Mg₃Zr₂O₇ (Cmcm) / DFT (r2SCAN) / density 4.26 g/cm3 / energy relative to the most stable decomposition products 180 meV atom⁻¹ / atomization energy per atom 6.21 eV/atom